Calculated properties

Crystal; Space group; Case; Theory; Remark; Calculated E_g [eV]
HgB2C8N8; #164; isolated sheet, 1-layer-thick film; mTASK; -; 5.91
YbBr2; #58; -; sX-LDA; 4f levels left out; 5.25
(1 1 0) HfZrAg surface; #107; film thickness 11.3 Å; HISS; -; 0.00
(0 1 0) BaAsF surface; #12; film thickness 4.5 Å; r2SCAN; -; 0.00
KNa2VO4; -; slab cut parallel to the (100) plane, roughly 14 angstroms thick, using the ordered phase's crystallographic axes; LDA; -; 3.28
(1 0 0) Ga4AlP4As surface; #119; film thickness 7.8 Å; HSE06; -; 1.81
(11-20) CoPt2Ni3 surface; #156; film thickness 6.6 Å; r2SCAN; -; 0.00
CaHgSn; #186; -; BEEF-vdW; -; 0.00
(1 1 0) Co3CuAl4 surface; #123; film thickness 8.0 Å; r2SCAN; -; 0.00
Rb2Ni3S4; Fmmm; -; HSE06; -; 2.27
LiH2N; #15; isolated sheet, number of layers: 2; HSE06+D3; -; 4.09
Ta3Mo2Rh; Cmmm; (010) surface, 6.7 Å film; HSE06; -; 0.00
Cd4HgS4Se; #8; -; AM05; -; 0.70
InGaTe3; Cmc21; -; r2SCAN; -; 0.80
(0 1 0) MgPb2SnSe4 surface; #12; film thickness 10.4 Å; HSE12; -; 0.88
Rb2TeO2F4; #12; -; GW (G0W0 from r2SCAN); -; 7.01